First-principles data

PET-OMat-S+D3(BJ) (machine-learned potential) run on C10H10Cl2CdN6O2 in P-1, ε_biax = +2.4% in the (001) plane finished: volume = 11.1 Å³/atom
r²SCAN run on BaLa2Ir in R-3m finished: volume = 41.3 Å³/atom